CaCuSb2 (P4/nmm) | r2SCAN | average atomic basin volume of calcium from Bader analysis: 14.3 Å3 | average atomic basin volume of copper from Bader analysis: 15.7 Å3 | average atomic basin volume of antimony from Bader analysis: 33.0 Å3
Ca4Ag3In (R-3m) | r2SCAN | average atomic basin volume of calcium from Bader analysis: 15.2 Å3 | average atomic basin volume of silver from Bader analysis: 35.2 Å3 | average atomic basin volume of indium from Bader analysis: 40.4 Å3
zircon terbium vanadate | r2SCAN | average atomic basin volume of terbium from Bader analysis: 13.3 Å3 | average atomic basin volume of vanadium from Bader analysis: 7.4 Å3 | average atomic basin volume of oxygen from Bader analysis: 15.0 Å3
MgCu2Zn6 (Immm) | r2SCAN | average atomic basin volume of magnesium from Bader analysis: 5.9 Å3 | average atomic basin volume of copper from Bader analysis: 13.7 Å3 | average atomic basin volume of zinc from Bader analysis: 16.0 Å3
Sr3Zn3Ga8 (Immm) | r2SCAN | average atomic basin volume of strontium from Bader analysis: 18.3 Å3 | average atomic basin volume of zinc from Bader analysis: 19.0 Å3 | average atomic basin volume of gallium from Bader analysis: 21.8 Å3
V13Cr3 (Amm2) | r2SCAN | average atomic basin volume of vanadium from Bader analysis: 12.8 Å3 | average atomic basin volume of chromium from Bader analysis: 14.3 Å3
NiRuZnGe (Pmmm) | r2SCAN | average atomic basin volume of nickel from Bader analysis: 11.8 Å3 | average atomic basin volume of ruthenium from Bader analysis: 15.6 Å3 | average atomic basin volume of zinc from Bader analysis: 10.4 Å3 | average atomic basin volume of germanium from Bader analysis: 13.0 Å3
LiPtI4 (P21/c) | r²SCAN+rVV10 | average atomic basin volume of lithium from Bader analysis: 3.9 Å3 | average atomic basin volume of platinum from Bader analysis: 19.9 Å3 | average atomic basin volume of iodine from Bader analysis: 40.9 Å3
LiCeOTe (P4/nmm) | r2SCAN | average atomic basin volume of lithium from Bader analysis: 3.8 Å3 | average atomic basin volume of cerium from Bader analysis: 19.8 Å3 | average atomic basin volume of oxygen from Bader analysis: 13.5 Å3 | average atomic basin volume of tellurium from Bader analysis: 47.7 Å3
TlInPaCl6 (P-31c) | r²SCAN+rVV10 | average atomic basin volume of thallium from Bader analysis: 33.3 Å3 | average atomic basin volume of indium from Bader analysis: 32.5 Å3 | average atomic basin volume of protactinium from Bader analysis: 19.7 Å3 | average atomic basin volume of chlorine from Bader analysis: 34.9 Å3
SrYAgS3 (Pnma) | r2SCAN | average atomic basin volume of silver from Bader analysis: 18.4 Å3 | average atomic basin volume of strontium from Bader analysis: 19.2 Å3 | average atomic basin volume of yttrium from Bader analysis: 14.3 Å3 | average atomic basin volume of sulfur from Bader analysis: 29.7 Å3
Hf3CuC (Cmcm) | r2SCAN | average atomic basin volume of hafnium from Bader analysis: 15.4 Å3 | average atomic basin volume of copper from Bader analysis: 21.6 Å3 | average atomic basin volume of carbon from Bader analysis: 14.2 Å3